PBEsol run on cubic Ba2ScRuO6 (space group Fm-3m) (remark: not the ground state) finished: average DOS within approximately ±0.2 eV of the Fermi level = 0.288 states/eV per atom, degree of spin polarisation around E_F = 43.04 %
MS0 run on orthorhombic Sc4As3Se (space group Cmmm), at the lattice parameters of Sc4As3S finished: average DOS within approximately ±0.2 eV of the Fermi level = 0.215 states/eV per atom
HSE06 run on Cu3Au-type VIr3 finished: average DOS within approximately ±0.2 eV of the Fermi level = 0.331 states/eV per atom, average band velocity magnitude at E_F = 6.841 10⁵ m/s
r2SCAN run on tetragonal AgCuAl6 (space group P4/mmm) finished: average DOS within approximately ±0.2 eV of the Fermi level = 0.349 states/eV per atom
HSE06 run on tetragonal CoMn8 (space group I4/mmm) (remark: not the ground state; doubtful) finished: average DOS within approximately ±0.2 eV of the Fermi level = 0.744 states/eV per atom
r2SCAN run on tetragonal Cu2Al (space group I4/mmm) finished: average DOS within approximately ±0.2 eV of the Fermi level = 0.226 states/eV per atom, average band velocity magnitude at E_F = 10.64 10⁵ m/s
LDA run on ZrAgPdAu (space group Pmmm) finished: average DOS within approximately ±0.2 eV of the Fermi level = 0.727 states/eV per atom, average band velocity magnitude at E_F = 4.284 10⁵ m/s
LDA run on rhombohedral LaCuO3 (space group R-3c), uniaxial strain ∥ [0001]: -2.4% finished: average DOS within approximately ±0.2 eV of the Fermi level = 0.271 states/eV per atom
PBEsol run on tetragonal HfMo5 (space group P4/mmm) finished: average DOS within approximately ±0.2 eV of the Fermi level = 0.524 states/eV per atom, shear modulus (VRH average) = 108.3 GPa, Young's modulus (Voigt–Reuss–Hill average) = 282.2 GPa, elastic stiffness constant C11 = 433.4 GPa, elastic stiffness constant C12 = 147.2 GPa, elastic stiffness constant C13 = 149.6 GPa
rVV10 run on trigonal ordered ZrS0.5Se0.5Te (space group P3m1), uniaxial strain ∥ [11-20]: +1% finished: average DOS within approximately ±0.2 eV of the Fermi level = 0.225 states/eV per atom, strain energy E_s = 0.621 meV atom⁻¹, σ (uniaxial, tension positive) = 0.750 GPa
r2SCAN run on tetragonal LaAg2Al2 (space group I4/mmm), under biaxial strain of +1.5% in the (110) plane finished: average DOS within approximately ±0.2 eV of the Fermi level = 0.590 states/eV per atom, strain energy E_s = 3.467 meV atom⁻¹, mean in-plane stress (negative in compression) = 1.671 GPa
AM05 run on Zr2RhP (space group Amm2), on the lattice of Zr2NiP finished: average DOS within approximately ±0.2 eV of the Fermi level = 0.833 states/eV per atom, average band velocity magnitude at E_F = 3.205 10⁵ m/s
MS-B86bl run on A15 Ta3Ge finished: average DOS within approximately ±0.2 eV of the Fermi level = 1.066 states/eV per atom
BLYP run on rhombohedral Hf2InS (space group R3m) finished: average DOS within approximately ±0.2 eV of the Fermi level = 0.539 states/eV per atom, average band velocity magnitude at E_F = 3.974 10⁵ m/s
r2SCAN+SOC run on tetragonal VW2 (space group I4/mmm) finished: average DOS within approximately ±0.2 eV of the Fermi level = 0.453 states/eV per atom, average band velocity magnitude at E_F = 6.429 10⁵ m/s
PBEsol run on tetragonal CaFe2Al3 (space group P4/mmm), shear strain of +2.25% between the [110] and [001] directions (remark: doubtful: it relaxed to a cell whose proportions differ from the given one's by over 8%) finished: average DOS within approximately ±0.2 eV of the Fermi level = 0.905 states/eV per atom, degree of spin polarisation around E_F = -55.70 %, maximum atom-resolved spin moment = 0.579 μB, strain energy E_s = 2.022 meV atom⁻¹, shearing stress = 1.944 GPa
PBEsol run on tetragonal SrAu2Si2 (space group I4/mmm), at the lattice parameters of LaAu2Si2 finished: average DOS within approximately ±0.2 eV of the Fermi level = 0.284 states/eV per atom
PBEsol run on tetragonal ZnScZr2 (space group P4mm) finished: average DOS within approximately ±0.2 eV of the Fermi level = 1.109 states/eV per atom, average band velocity magnitude at E_F = 2.021 10⁵ m/s, shear modulus (VRH average) = 33.86 GPa, Young's modulus (Voigt–Reuss–Hill average) = 89.95 GPa, elastic stiffness constant C11 = 124.0 GPa, elastic stiffness constant C12 = 54.11 GPa
LDA run on Zr2HfGa5 (space group I4mm) finished: average DOS within approximately ±0.2 eV of the Fermi level = 0.433 states/eV per atom
BLYP run on PdSnTe2 (space group R-3m) finished: average DOS within approximately ±0.2 eV of the Fermi level = 0.686 states/eV per atom, average band velocity magnitude at E_F = 7.098 10⁵ m/s
optB88-vdW run on hexagonal ordered Zr0.5Ti0.5As (space group P63mc) finished: average DOS within approximately ±0.2 eV of the Fermi level = 0.419 states/eV per atom
rVV10+SOC run on trigonal WTi2S5Te (space group P3m1) finished: average DOS within approximately ±0.2 eV of the Fermi level = 0.649 states/eV per atom, maximum atom-resolved spin moment = 0.059 μB, largest absolute orbital contribution to an atom's magnetic moment = 0.005 μB
r2SCAN+SOC run on Ta2AsP (space group Pmc21) finished: average DOS within approximately ±0.2 eV of the Fermi level = 0.350 states/eV per atom
GFN1-xTB (tight binding) run on 1T-TiS2 (space group P-3m1), uniaxial strain ∥ [11-20]: -1% (remark: doubtful: it relaxed to a cell whose proportions differ from the given one's by over 8%) finished: average DOS within approximately ±0.2 eV of the Fermi level = 1.631 states/eV per atom, average band velocity magnitude at E_F = 0.488 10⁵ m/s, strain energy E_s = 0.418 meV atom⁻¹, σ (uniaxial, tension positive) = -0.993 GPa
rev-vdW-DF2 run on LaCu (space group R-3m) finished: average DOS within approximately ±0.2 eV of the Fermi level = 1.158 states/eV per atom
r2SCAN run on cubic TaNiCuZn (space group F-43m) finished: average DOS within approximately ±0.2 eV of the Fermi level = 0.370 states/eV per atom, average band velocity magnitude at E_F = 3.847 10⁵ m/s, unscreened plasma energy averaged over polarisation directions = 3.340 eV, directionally averaged resistivity–mean free path product = 18.26 10⁻¹⁶ Ω m²
LDA (VWN) run on hexagonal Fe6SiGe2 (space group P-62m) finished: average DOS within approximately ±0.2 eV of the Fermi level = 0.738 states/eV per atom, degree of spin polarisation around E_F = -57.56 %, maximum atom-resolved spin moment = 2.200 μB
MS2 run on tetragonal SrRh2As2 (space group I4/mmm), uniaxial strain ∥ [001]: +3.6% finished: average DOS within approximately ±0.2 eV of the Fermi level = 0.429 states/eV per atom, strain energy E_s = 5.444 meV atom⁻¹, σ (uniaxial, tension positive) = 2.389 GPa
MS2 run on hcp Pd (space group P63/mmc) finished: average DOS within approximately ±0.2 eV of the Fermi level = 1.978 states/eV per atom, average band velocity magnitude at E_F = 2.955 10⁵ m/s
OFR2 run on orthorhombic PtAgCu2 (space group Cmmm) finished: average DOS within approximately ±0.2 eV of the Fermi level = 0.306 states/eV per atom, average band velocity magnitude at E_F = 7.393 10⁵ m/s
r2SCAN run on tetragonal TiVN (space group P4/mmm), at the lattice parameters of TiTaN finished: average DOS within approximately ±0.2 eV of the Fermi level = 0.447 states/eV per atom, average band velocity magnitude at E_F = 2.592 10⁵ m/s, unscreened plasma energy averaged over polarisation directions = 3.257 eV, ħω_p,ab = 3.479 eV, ħω_p,c = 2.761 eV, directionally averaged resistivity–mean free path product = 17.78 10⁻¹⁶ Ω m²
PBEsol run on hexagonal BaSi2 (space group P6/mmm) finished: average DOS within approximately ±0.2 eV of the Fermi level = 0.580 states/eV per atom, average band velocity magnitude at E_F = 5.491 10⁵ m/s